Computed values

Compound; Symmetry; Method; Bulk elastic modulus [GPa]
rubidium hexahydroxostannate(IV); R-3, rhombohedral; r²SCAN+rVV10; 37